Computed values

orthorhombic ReMo₃S₈ in No. 44, pressurized to 3 GPa by DFT-PBE => density of states within about 0.4 eV of the Fermi level 0.240 states/eV per atom
cadmium titanate in Imma by DFT-PBEsol (remark: doubtful) => mean electron mass 0.79 electron masses